W3Mo3Al2 (R32), (10-14) surface | r2SCAN | work function φ: 4.4 eV